Relaxed structures from a DFT study of these cases:
- an O vacancy with added H near the interface of orthorhombic Hf0.5Zr0.5O2(100) on amorphous SiO2
- an O vacancy near the interface of orthorhombic Hf0.5Zr0.5O2(100) on amorphous SiO2

They can include metastable forms and reference structures, such as a clean host or a free molecule. Learned potentials proposed many of the starting structures, and made any amorphous part.

A periodic cell (HHf25O173Si37Zr25, charge +2, net moment 1 μB), relaxed in r2SCAN:
261
Lattice="11.3069 0 0 0.0483 11.343 0 0 0 25.8547" pbc="T T T"
O 0.665 1.201 0.006
O 9.719 7.988 0.036
O 2.927 5.998 0.101
O 5.049 7.544 0.109
O 11.249 10.254 0.14
O 6.755 1.057 0.214
O 7.324 8.847 0.175
O 9.338 1.908 0.284
O 0.421 6.841 0.253
O 4.745 3.984 0.463
O 2.536 10.846 0.463
Hf 3.58 9.027 0.768
Zr 9.158 4.156 0.943
Zr 2.368 1.948 0.983
Hf 1.129 5.046 0.95
Zr 4.651 5.774 1.29
Zr 11.279 8.569 1.282
Zr 6.792 10.619 1.273
Hf 6.028 2.824 1.353
Hf 8.22 7.38 1.366
Hf 10.44 0.616 1.473
O 10.958 3.733 1.834
O 6.61 6.134 1.799
O 1.903 8.511 1.832
O 8.739 10.819 1.758
H 2.724 10.906 2.184
O 2.052 3.434 2.444
O 7.729 3.363 2.44
O 0.918 1.1 2.52
O 4.207 7.924 2.537
O 5.275 10.227 2.478
O 3.151 5.629 2.62
O 8.909 5.634 2.562
O 9.823 7.962 2.586
O 6.306 1.225 2.737
O 10.959 10.256 2.739
O 0.665 6.261 2.882
O 7.4 8.738 2.851
O 5.278 4.085 2.974
O 9.776 1.661 3.122
O 2.927 10.862 3.138
Zr 0.243 2.901 3.645
Zr 2.442 7.406 3.603
Zr 7.059 5.157 3.664
Zr 9.182 9.715 3.75
Zr 4.679 0.574 3.803
Hf 5.615 8.639 3.945
Hf 7.938 1.862 4.038
Hf 3.427 4.141 4.029
Hf 10.288 6.345 4.03
Hf 1.082 10.953 4.113
O 3.5 2.058 4.428
O 5.807 6.584 4.421
O 10.322 4.28 4.509
O 1.204 8.836 4.486
O 7.986 11.15 4.468
O 0.435 1.355 5.099
O 7.262 3.59 5.057
O 2.731 5.872 5.097
O 9.545 8.125 5.063
O 5.022 10.367 5.084
O 1.675 3.597 5.225
O 8.455 5.861 5.209
O 3.907 8.137 5.199
O 6.139 1.321 5.347
O 10.653 10.429 5.305
O 6.972 8.857 5.609
O 4.672 4.306 5.709
O 0.161 6.552 5.717
O 2.443 11.137 5.71
O 9.114 2.041 5.76
Zr 2.282 1.86 6.331
Zr 9.086 4.122 6.328
Zr 4.548 6.399 6.286
Zr 0.044 8.651 6.306
Zr 6.837 10.915 6.342
Hf 8.094 7.46 6.606
Hf 3.607 9.72 6.649
Hf 10.327 0.695 6.688
Hf 5.833 2.93 6.695
Hf 1.347 5.175 6.671
O 6.408 6.261 7.085
O 1.905 8.584 7.116
O 4.116 1.77 7.179
O 10.934 3.996 7.158
O 8.661 10.865 7.166
O 0.825 1.164 7.637
O 9.87 7.981 7.647
O 7.607 3.469 7.726
O 3.132 5.699 7.683
O 5.382 10.266 7.677
O 8.761 5.725 7.841
O 4.261 8.017 7.836
O 11.01 10.259 7.848
O 1.978 3.437 7.943
O 6.507 1.198 7.982
O 0.735 6.295 8.341
O 7.482 8.606 8.291
O 9.745 1.792 8.43
O 5.216 3.98 8.424
O 3.039 10.842 8.376
Zr 6.928 5.256 8.939
Zr 2.495 7.462 8.904
Zr 9.192 9.766 8.923
Zr 4.735 0.675 9
Zr 0.173 2.927 8.993
Hf 10.196 6.452 9.203
Hf 1.196 10.862 9.181
Hf 5.681 8.738 9.312
Hf 7.908 1.963 9.386
Hf 3.409 4.069 9.387
O 1.184 8.797 9.64
O 5.674 6.642 9.671
O 10.288 4.388 9.825
O 8.246 11.307 9.95
O 3.498 1.998 9.991
O 0.59 1.251 10.144
O 9.594 8.187 10.236
O 2.708 5.858 10.266
O 5.126 10.495 10.278
O 7.283 3.741 10.422
O 8.396 6.013 10.407
O 10.69 10.414 10.384
O 3.88 8.236 10.527
O 6.164 1.49 10.641
O 1.587 3.579 10.645
O 7.025 8.984 10.915
O 11.296 6.576 11.029
O 4.648 4.33 11.06
O 2.228 10.867 11.131
O 9.146 2.234 11.157
Zr 9.025 4.315 11.523
Zr 4.435 6.441 11.471
Zr 0.139 8.7 11.471
Zr 2.163 1.581 11.556
Hf 10.014 0.451 11.704
Zr 6.739 10.99 11.706
Hf 1.215 5.303 11.893
Hf 8.237 7.6 11.856
Hf 5.889 3.078 12.152
O 6.373 6.43 12.154
O 1.846 8.247 12.274
Hf 3.356 9.553 12.334
O 10.853 4.019 12.541
O 0.269 1.514 12.644
O 8.471 11.133 12.592
O 3.004 5.829 12.86
O 9.895 8.224 12.894
O 3.478 0.987 12.968
O 8.77 5.854 13.002
O 10.993 10.362 12.965
O 5.184 10.407 13.108
O 6.087 1.295 13.158
O 7.441 3.857 13.239
O 4.607 7.796 13.181
O 1.883 3.299 13.298
Si 0.266 2.903 13.455
O 7.281 8.352 13.518
O 4.514 3.437 13.592
Si 6.101 7.296 13.576
Si 4.8 0.518 13.81
O 0.796 5.883 13.806
Si 10.356 9.308 14.044
Si 7.809 5.2 14.167
O 2.704 9.889 14.18
Si 3.151 3.519 14.423
Si 2.28 6.14 14.359
O 6.489 6.082 14.622
O 0.332 8.726 14.818
O 11.015 2.682 14.901
O 2.881 4.897 15.209
O 2.567 7.465 15.203
Si 1.895 8.944 15.2
O 9.23 9.627 15.153
O 4.752 0.665 15.429
O 2.852 2.343 15.494
O 8.703 4.995 15.484
O 0.384 0.276 16.003
Si 11.063 1.742 16.221
Si 4.091 1.82 16.395
O 9.57 7.354 16.427
O 5.051 3.137 16.544
O 9.516 1.535 16.633
Si 9.256 8.94 16.641
Si 9.443 5.771 16.717
O 1.821 9.546 16.715
O 10.829 4.995 17.039
Si 0.588 10.486 17.182
O 0.559 2.605 17.324
O 7.499 3.05 17.328
O 7.828 9.12 17.428
O 10.492 9.672 17.417
Si 6.04 3.565 17.755
O 3.668 1.38 17.901
Si 8.703 2.154 17.884
Si 11.101 3.795 18.113
O 6.102 5.147 18.126
O 8.652 5.579 18.093
O 0.925 11.293 18.549
O 8.081 0.938 18.733
O 9.745 3.098 18.706
Si 7.119 8.889 18.894
Si 7.349 5.789 18.982
O 5.556 2.741 19.061
O 5.504 9.069 19.155
O 0.711 4.303 19.315
O 7.32 7.353 19.314
Si 4.26 1.827 19.363
O 1.354 6.87 19.676
O 7.851 9.913 19.91
Si 8.484 0.026 19.998
Si 0.35 10.904 20.01
O 0.553 9.319 20.108
O 10.112 11.249 20.099
O 4.725 0.513 20.16
O 3.302 2.623 20.426
O 7.492 4.984 20.371
Si 1.182 5.409 20.354
O 3.118 8.746 20.382
Si 1.602 8.207 20.56
Si 4.726 8.783 20.566
O 2.61 5.048 20.998
O 1.021 0.347 21.216
O 5.091 4.346 21.221
O 8.019 0.796 21.319
O 5.212 7.403 21.277
Si 3.587 3.87 21.453
O 0.14 5.529 21.601
Si 4.725 0.118 21.732
Si 6.62 4.558 21.652
O 5.113 9.893 21.692
O 1.183 7.884 22.106
O 7.243 3.202 22.248
O 3.314 0.355 22.438
Si 7.261 1.611 22.44
Si 1.743 0.577 22.621
O 5.772 1.008 22.585
O 6.587 5.736 22.774
Si 0.476 6.582 22.783
Si 5.526 6.956 22.796
O 3.435 3.614 23.065
O 1.454 2.056 23.23
O 4.155 6.552 23.557
O 10.45 6.8 23.668
O 6.22 8.172 23.651
O 8.104 1.38 23.816
O 1.627 6.051 23.794
O 1.307 10.866 23.778
Si 2.562 2.819 24.165
Si 2.869 6.792 24.513
O 2.72 8.355 24.959
O 3.356 1.741 25.088
Si 10.237 6.477 25.248
Si 5.971 8.615 25.154
Si 7.945 1.887 25.304
Si 1.208 11.061 25.355
O 1.877 3.588 25.5
O 10.734 4.843 25.546
O 5.233 10.008 25.593
O 7.433 3.398 25.671
O 8.67 5.907 25.773

A periodic cell (HHf25O173Si37Zr25, charge +2, net moment 1 μB), relaxed in r2SCAN:
261
Lattice="11.3069 0 0 0.0483 11.343 0 0 0 25.8547" pbc="T T T"
O 2.97 5.986 0.018
O 5.052 7.592 0.125
O 9.749 7.941 0.09
O 7.34 8.876 0.144
O 6.768 1.069 0.191
O 0.448 6.779 0.244
O 11.233 10.14 0.185
O 9.365 1.916 0.26
O 4.942 4.182 0.32
O 2.519 10.796 0.289
Hf 1.212 4.951 0.75
Hf 3.591 9.103 0.779
Zr 9.181 4.158 0.946
Zr 2.428 1.514 1.181
Hf 5.958 2.842 1.254
Zr 4.605 5.826 1.301
Hf 8.173 7.401 1.34
Zr 6.746 10.631 1.265
Hf 10.388 0.527 1.386
Zr 11.3 8.427 1.411
O 8.692 10.815 1.765
O 11.055 3.927 1.885
O 6.566 6.224 1.854
O 1.946 8.736 1.917
O 7.613 3.396 2.397
O 5.108 10.176 2.39
O 0.677 1.099 2.469
O 2.854 5.552 2.473
O 2.151 3.103 2.616
O 8.884 5.62 2.566
O 4.174 7.811 2.558
O 9.669 7.994 2.611
O 6.345 1.147 2.689
O 7.315 8.84 2.814
O 10.934 10.209 2.761
O 2.868 0.208 2.915
O 5.171 4.182 2.908
O 0.549 6.727 2.918
O 9.691 1.761 3.04
Zr 0.165 2.893 3.626
Zr 7.029 5.163 3.631
Zr 2.388 7.457 3.605
Zr 4.729 0.497 3.726
Zr 9.156 9.753 3.747
H 2.886 1.961 3.811
Hf 5.602 8.585 3.928
Hf 7.906 1.887 3.997
Hf 3.372 4.241 3.993
Hf 10.214 6.402 4.049
Hf 1.17 10.983 4.002
O 5.785 6.578 4.449
O 3.573 2.119 4.498
O 10.343 4.35 4.527
O 1.332 8.97 4.539
O 7.985 11.198 4.488
O 7.244 3.601 5.034
O 2.716 5.911 5.048
O 5.047 10.332 5.022
O 0.493 1.345 5.052
O 9.546 8.164 5.083
O 1.676 3.608 5.248
O 8.409 5.891 5.212
O 3.908 8.143 5.231
O 6.087 1.338 5.331
O 10.67 10.466 5.28
O 6.982 8.866 5.586
O 2.525 11.201 5.644
O 9.143 2.082 5.712
O 4.654 4.331 5.683
O 0.171 6.614 5.706
Zr 9.067 4.146 6.317
Zr 4.541 6.408 6.297
Zr 11.343 8.714 6.298
Zr 6.823 10.932 6.323
Zr 2.241 1.883 6.396
Hf 10.308 0.705 6.647
Hf 8.084 7.489 6.617
Hf 3.582 9.735 6.622
Hf 5.811 2.958 6.677
Hf 1.305 5.2 6.658
O 6.393 6.302 7.103
O 1.886 8.633 7.14
O 4.095 1.83 7.187
O 10.91 4.027 7.163
O 8.65 10.891 7.151
O 0.782 1.18 7.624
O 5.348 10.29 7.638
O 7.587 3.492 7.708
O 3.092 5.718 7.655
O 9.864 8.012 7.651
O 8.748 5.748 7.841
O 10.995 10.284 7.843
O 4.237 8.034 7.854
O 6.491 1.217 7.965
O 1.942 3.453 7.969
O 0.715 6.314 8.342
O 7.463 8.648 8.286
O 3.012 10.902 8.347
O 9.72 1.814 8.411
O 5.196 4.021 8.411
Zr 6.914 5.274 8.94
Zr 2.475 7.474 8.903
Zr 9.182 9.791 8.918
Zr 4.72 0.697 8.982
Zr 0.136 2.946 9.003
Hf 10.18 6.479 9.203
Hf 1.185 10.871 9.184
Hf 5.661 8.752 9.306
Hf 7.893 1.978 9.374
Hf 3.393 4.078 9.392
O 1.171 8.816 9.646
O 5.666 6.662 9.68
O 10.273 4.413 9.826
O 8.224 11.323 9.939
O 3.49 2.015 9.994
O 0.588 1.266 10.134
O 9.573 8.211 10.237
O 5.118 10.514 10.248
O 2.701 5.87 10.261
O 7.275 3.753 10.414
O 8.382 6.031 10.41
O 10.674 10.436 10.383
O 3.866 8.252 10.541
O 6.15 1.507 10.636
O 1.572 3.594 10.659
O 6.998 8.994 10.921
O 11.283 6.595 11.026
O 9.145 2.248 11.14
O 4.638 4.34 11.061
O 2.218 10.876 11.132
Zr 9.011 4.33 11.523
Zr 4.425 6.454 11.476
Zr 0.12 8.715 11.47
Zr 2.153 1.595 11.557
Hf 9.998 0.466 11.708
Zr 6.719 11.004 11.695
Hf 1.201 5.321 11.895
Hf 8.217 7.614 11.859
Hf 5.877 3.087 12.154
O 6.36 6.431 12.163
O 1.822 8.253 12.279
Hf 3.333 9.555 12.345
O 10.844 4.032 12.537
O 0.256 1.528 12.64
O 8.451 11.149 12.583
O 2.991 5.841 12.861
O 9.884 8.23 12.891
O 3.46 0.997 12.975
O 8.76 5.863 13.003
O 10.976 10.371 12.966
O 5.165 10.414 13.094
O 6.067 1.3 13.156
O 7.437 3.861 13.234
O 4.596 7.796 13.195
O 1.882 3.303 13.302
Si 0.263 2.919 13.451
O 7.267 8.355 13.525
O 4.511 3.446 13.6
Si 6.09 7.294 13.587
Si 4.782 0.52 13.811
O 0.786 5.885 13.813
Si 10.347 9.311 14.043
Si 7.808 5.2 14.171
O 2.692 9.891 14.192
Si 3.148 3.52 14.433
Si 2.27 6.145 14.365
O 6.49 6.082 14.63
O 0.32 8.732 14.821
O 11.025 2.703 14.901
O 9.214 9.616 15.144
O 2.878 4.903 15.211
O 2.551 7.469 15.215
Si 1.88 8.949 15.216
O 4.731 0.646 15.431
O 2.859 2.349 15.511
O 8.71 4.978 15.48
O 0.386 0.285 15.989
Si 11.087 1.76 16.218
Si 4.084 1.796 16.416
O 9.562 7.338 16.437
O 9.543 1.561 16.631
O 5.074 3.084 16.584
Si 9.246 8.926 16.629
Si 9.445 5.75 16.723
O 1.798 9.556 16.729
O 10.842 4.996 17.053
Si 0.558 10.501 17.178
O 0.595 2.621 17.314
O 7.515 2.987 17.412
O 7.814 9.107 17.398
O 10.469 9.675 17.407
Si 6.048 3.492 17.814
O 3.646 1.351 17.92
Si 8.761 2.126 17.924
Si 11.139 3.799 18.125
O 8.643 5.52 18.084
O 6.094 5.076 18.173
O 0.792 -0.001 18.536
O 9.799 3.084 18.733
O 8.227 0.863 18.758
Si 7.146 8.855 18.874
Si 7.352 5.744 18.989
O 5.556 2.646 19.106
O 5.539 9.049 19.141
O 0.757 4.308 19.322
O 7.338 7.314 19.273
Si 4.236 1.76 19.4
O 1.505 6.826 19.722
O 7.917 9.841 19.895
O 0.681 9.3 20.014
Si 0.399 10.878 20.023
Si 8.594 11.292 20.043
O 4.644 0.422 20.188
O 10.161 11.148 20.282
O 7.505 4.971 20.395
Si 1.226 5.38 20.4
O 3.314 2.563 20.487
O 3.203 8.739 20.465
Si 1.684 8.194 20.572
Si 4.816 8.754 20.577
O 2.582 4.942 21.139
O 1.149 0.323 21.18
O 5.096 4.314 21.233
O 7.974 0.722 21.318
O 5.312 7.362 21.253
Si 3.616 3.791 21.533
O 0.125 5.572 21.587
Si 6.628 4.524 21.666
O 5.277 9.849 21.689
Si 4.75 0.035 21.761
O 1.167 7.923 22.1
O 7.264 3.162 22.233
Si 7.256 1.573 22.437
O 3.356 0.098 22.544
Si 1.796 0.445 22.639
O 5.747 1.013 22.58
O 6.594 5.686 22.805
Si 0.46 6.619 22.776
Si 5.566 6.933 22.789
O 3.552 3.493 23.143
O 1.625 1.902 23.317
O 4.152 6.598 23.495
O 10.44 6.826 23.674
O 6.257 8.14 23.655
O 1.169 10.746 23.707
O 8.112 1.342 23.805
O 1.621 6.088 23.779
Si 2.696 2.698 24.272
Si 2.885 6.831 24.471
O 2.729 8.368 24.976
Si 5.978 8.632 25.135
Si 10.238 6.456 25.248
O 3.521 1.745 25.304
Si 7.966 1.892 25.282
Si 1.122 10.95 25.29
O 1.894 3.518 25.466
O 10.704 4.802 25.467
O 7.475 3.402 25.632
O 5.257 10.042 25.551
O 0.66 1.102 25.828
O 8.661 5.892 25.795

A periodic cell (HHf25O173Si37Zr25, charge +1), relaxed in r2SCAN:
261
Lattice="11.3069 0 0 0.0483 11.343 0 0 0 25.8547" pbc="T T T"
O 0.686 1.109 0.012
O 2.977 5.962 0.027
O 5.058 7.608 0.14
O 9.782 7.919 0.088
O 6.724 1.072 0.202
O 7.344 8.882 0.161
O 11.279 10.127 0.198
O 9.343 1.884 0.271
O 0.472 6.724 0.281
O 2.584 10.822 0.267
O 4.895 4.114 0.369
Hf 3.626 9.113 0.839
Hf 1.236 4.896 0.855
Zr 9.149 4.145 0.961
Zr 4.616 5.803 1.309
Hf 8.187 7.401 1.344
Zr 6.736 10.653 1.308
Hf 10.394 0.527 1.41
Zr 2.444 1.487 1.37
Hf 5.898 2.796 1.364
Zr 11.323 8.408 1.41
O 6.581 6.206 1.835
O 8.706 10.799 1.767
O 10.997 3.892 1.904
O 1.962 8.695 1.91
O 7.632 3.374 2.437
O 5.097 10.125 2.363
O 0.702 1.087 2.51
O 2.053 3.188 2.533
O 2.886 5.519 2.475
O 8.879 5.626 2.577
O 4.184 7.777 2.573
O 9.699 7.978 2.61
O 6.424 1.087 2.758
O 7.335 8.834 2.835
O 10.95 10.198 2.761
O 2.826 0.075 2.923
O 5.203 4.18 2.945
O 0.569 6.652 2.914
O 9.711 1.716 3.059
Zr 7.04 5.168 3.646
Zr 2.405 7.401 3.614
Zr 4.635 0.646 3.708
Zr 0.161 2.882 3.652
Zr 9.172 9.744 3.746
Hf 5.592 8.633 3.929
Hf 7.921 1.881 4.027
Hf 3.379 4.113 3.994
Hf 1.17 10.953 4.032
Hf 10.222 6.391 4.051
O 10.328 4.341 4.532
O 5.815 6.6 4.453
O 1.318 8.921 4.528
O 8.055 11.187 4.534
O 3.606 2.134 4.578
O 2.74 5.862 5.042
O 5.035 10.37 5.004
O 0.478 1.326 5.066
O 7.257 3.611 5.056
O 9.549 8.151 5.083
O 1.637 3.605 5.236
O 8.423 5.891 5.227
O 3.905 8.137 5.225
O 10.684 10.438 5.3
O 6.159 1.344 5.366
O 6.975 8.873 5.6
O 9.172 2.09 5.738
O 4.675 4.343 5.704
O 0.184 6.599 5.705
O 2.504 11.171 5.67
Zr 2.294 1.874 6.318
Zr 9.074 4.144 6.324
Zr 4.557 6.397 6.27
Zr 0.055 8.691 6.297
Zr 6.832 10.933 6.308
Hf 10.334 0.696 6.649
Hf 8.085 7.491 6.611
Hf 3.62 9.733 6.611
Hf 5.812 2.947 6.674
Hf 1.329 5.191 6.654
O 6.403 6.301 7.11
O 1.906 8.627 7.135
O 4.11 1.815 7.232
O 10.922 4.038 7.173
O 8.656 10.895 7.179
O 0.811 1.179 7.616
O 5.372 10.286 7.65
O 7.591 3.486 7.718
O 3.107 5.724 7.657
O 9.87 8.008 7.651
O 8.753 5.746 7.848
O 11.011 10.273 7.847
O 4.257 8.035 7.852
O 6.504 1.21 7.997
O 1.967 3.454 7.951
O 0.728 6.321 8.338
O 7.478 8.638 8.302
O 9.74 1.813 8.425
O 5.208 4.025 8.425
O 3.039 10.875 8.363
Zr 6.918 5.275 8.932
Zr 2.49 7.479 8.887
Zr 9.196 9.791 8.91
Zr 4.728 0.692 8.986
Zr 0.161 2.94 8.978
Hf 10.191 6.474 9.193
Hf 1.202 10.876 9.163
Hf 5.671 8.755 9.3
Hf 7.905 1.979 9.37
Hf 3.403 4.08 9.376
O 1.188 8.815 9.647
O 5.674 6.665 9.687
O 10.287 4.409 9.828
O 3.508 2.02 10.012
O 8.262 11.329 9.977
O 0.609 1.264 10.127
O 9.586 8.207 10.239
O 2.711 5.87 10.258
O 5.132 10.508 10.266
O 7.279 3.753 10.417
O 8.39 6.031 10.41
O 10.692 10.433 10.379
O 3.872 8.253 10.547
O 6.166 1.503 10.652
O 1.579 3.595 10.651
O 7.013 8.997 10.931
O 11.296 6.596 11.023
O 4.644 4.344 11.067
O 2.233 10.877 11.131
O 9.146 2.254 11.156
Zr 2.158 1.594 11.546
Zr 9.022 4.33 11.511
Zr 4.435 6.453 11.469
Zr 0.13 8.718 11.458
Hf 9.983 0.461 11.691
Zr 6.731 11.002 11.701
Hf 1.21 5.318 11.878
Hf 8.227 7.612 11.85
Hf 5.884 3.086 12.139
O 6.372 6.431 12.164
O 1.826 8.263 12.292
Hf 3.342 9.556 12.328
O 10.85 4.038 12.534
O 0.251 1.526 12.628
O 8.457 11.15 12.609
O 2.993 5.844 12.856
O 9.89 8.23 12.89
O 3.458 1 12.981
O 8.768 5.861 13.005
O 10.979 10.376 12.96
O 5.167 10.414 13.1
O 6.069 1.304 13.165
O 7.435 3.859 13.237
O 4.603 7.793 13.198
O 1.879 3.303 13.298
Si 0.26 2.915 13.436
O 7.279 8.352 13.531
O 4.514 3.447 13.6
Si 6.099 7.295 13.583
Si 4.782 0.522 13.805
O 0.785 5.89 13.804
Si 10.346 9.319 14.031
Si 7.807 5.199 14.159
O 2.701 9.896 14.191
Si 3.146 3.528 14.418
Si 2.268 6.15 14.353
O 6.493 6.082 14.632
O 0.313 8.749 14.83
O 11.012 2.702 14.888
O 9.212 9.624 15.139
O 2.874 4.907 15.204
O 2.541 7.471 15.215
Si 1.881 8.956 15.204
O 4.73 0.65 15.431
O 2.85 2.36 15.504
O 8.703 4.98 15.48
O 0.376 0.288 15.977
Si 11.075 1.762 16.202
Si 4.077 1.803 16.397
O 9.549 7.348 16.438
O 9.533 1.556 16.632
O 5.065 3.093 16.578
Si 9.236 8.937 16.621
Si 9.433 5.759 16.713
O 1.795 9.564 16.725
O 10.831 5.006 17.05
Si 0.55 10.503 17.163
O 0.579 2.625 17.302
O 7.508 2.996 17.401
O 7.806 9.118 17.405
O 10.458 9.684 17.406
Si 6.041 3.498 17.802
O 3.635 1.357 17.902
Si 8.75 2.131 17.917
Si 11.126 3.803 18.112
O 8.635 5.536 18.08
O 6.085 5.079 18.173
O 0.777 0.01 18.523
O 9.787 3.09 18.726
O 8.201 0.881 18.766
Si 7.133 8.868 18.88
Si 7.344 5.752 18.984
O 5.552 2.645 19.093
O 5.528 9.078 19.167
O 0.741 4.308 19.312
O 7.31 7.323 19.27
Si 4.213 1.784 19.374
O 1.411 6.859 19.676
O 7.915 9.85 19.9
O 0.636 9.318 20.006
Si 0.375 10.896 20.006
Si 8.574 11.311 20.05
O 4.595 0.458 20.198
O 10.145 11.197 20.284
O 3.281 2.618 20.426
O 7.507 4.979 20.388
Si 1.206 5.407 20.365
O 3.165 8.724 20.436
Si 1.635 8.203 20.553
Si 4.776 8.767 20.587
O 2.623 5.037 21.025
O 1.15 0.316 21.163
O 5.103 4.315 21.22
O 7.936 0.718 21.331
O 5.295 7.391 21.273
Si 3.597 3.851 21.459
O 0.152 5.547 21.596
Si 6.63 4.537 21.663
O 5.178 9.878 21.709
Si 4.705 0.078 21.767
O 1.129 7.926 22.078
O 7.256 3.169 22.225
Si 7.241 1.584 22.459
O 3.33 0.23 22.588
Si 1.737 0.484 22.637
O 5.72 1.032 22.596
O 6.596 5.703 22.79
Si 0.475 6.607 22.785
Si 5.566 6.952 22.808
O 3.449 3.55 23.059
O 1.499 1.963 23.26
O 4.169 6.597 23.524
O 10.464 6.785 23.693
O 6.267 8.156 23.663
O 1.173 10.789 23.728
O 8.075 1.35 23.828
O 1.662 6.101 23.756
Si 2.574 2.777 24.175
Si 2.897 6.839 24.508
H 3.988 0.992 24.648
O 2.743 8.373 25.002
O 3.522 1.725 25.074
Si 5.986 8.649 25.151
Si 7.933 1.897 25.317
Si 10.273 6.411 25.275
Si 1.154 10.969 25.328
O 1.958 3.497 25.484
O 10.725 4.76 25.493
O 5.264 10.067 25.523
O 7.462 3.405 25.657
O 8.681 5.884 25.8
